{"compound": "bare Si(001) slab with the (2×1) reconstruction", "system": "band of the twist of SiH2 bonded to Ge and Si (mixed with the rock of SiH3 bonded to Si; one mode per cell) at the reacting site after the step Si2H6(g) → Si2H5* + H* (at neighbouring atoms of two dimers in one row (bare Si and bare Ge)), 2.4 nm² surface cell", "method": "r2SCAN+rVV10", "remark": "not checked against measurements; this method's intensities are noisy on Si and Ge, and weak ones by twofold or more; the product may have lower forms", "IR band intensity per simulation cell (electric field along the surface normal) [km/mol]": 3.5}
{"compound": "(101) surface of α-cristobalite SiO2 with 4.9 Q³ silanols/nm²", "system": "band of the torsion of OH bonded to Si (the lower in wavenumber of 2 such; one mode per cell) at the reacting site after the step O-H* + SiPh(OMe)3 → O-SiPh(OMe)2* + MeOH, 1.6 nm² surface cell", "method": "DFT-PBEsol", "remark": "not checked against measurements; the product may have lower forms; less sure, as it couples to atoms that were held; rough, from few k-points", "per-cell infrared absorption intensity summed over x and y in the surface plane [km/mol]": 170}
{"compound": "hydroxylated m-HfO2(-111) with 2.3 terminal and 2.3 bridging OH groups per nm²", "system": "band of the bend of OH bonded to two Hf and Mo (the lower in wavenumber of 2 such; one mode per cell) at the reacting site after the step Mo(CO)6 → Mo(CO)5* + CO, 1.3 nm² surface cell", "method": "DFT-PBEsol", "remark": "not checked against measurements; the product may have lower forms; rough, from few k-points", "per-cell infrared absorption intensity summed over x and y in the surface plane [km/mol]": 19}
{"compound": "(0001)-oriented β-Si3N4 with 6.0 NH2 and 6.0 NH surface species per nm²", "system": "band of the symmetric N-H stretch of hydrogen-bonded NH2 bonded to Si (one mode per cell) at the reacting site after the step Mo(CO)6 → Mo(CO)5* + CO, 1.5 nm² surface cell", "method": "DFT-PBEsol", "remark": "not checked against measurements; the product may have lower forms", "IR band intensity per simulation cell (electric field along the surface normal) [km/mol]": 0.0}